Calculated properties

Task: estimate the r2SCAN result for the (103) surface of Ti3W5Co2 (P4/mmm).
Answer: E_vac − E_F 3.97 eV

Experiment gives WTe2 (Pmn21) a formation enthalpy of -38 kJ/mol, or -0.131 eV/atom (single crystal, 298.15 K, fluorine combustion calorimetry).
Q: What does r²SCAN+rVV10 give for trigonal tungsten telluride (P31m)?
A: The formation energy from the elements is 0.01 eV atom⁻¹.

Task: estimate the r²SCAN+U result for monoclinic FeCs₃I₂Br₃F (Pc).
Answer: shear modulus 5 GPa and elastic modulus 12 GPa

Task: estimate the r2SCAN result for TaMoC (C2/m).
Answer: magnetic moment per atom 0.00 μB/atom

Q: What does r2SCAN give for the (312) surface plane of tetragonal strontium cerium selenide SrCe₂Se₄ (I4̄2d) (remark: may be polar)?
A: The surface energy γ is 0.68 J/m^2.

Task: estimate the r2SCAN result for tetragonal yttrium indium titanium oxide YInTiO₅ (P4/mmm).
Answer: V/N 14.6 Å³ per atom

Task: estimate the r²SCAN+rVV10 result for RhZrSbSe5 (C2/m).
Answer: formation energy from the elements -0.80 eV atom⁻¹

Task: estimate the rev-vdW-DF2 result for SnGeSe3 (C2/m).
Answer: calculated bandgap energy 0.10 eV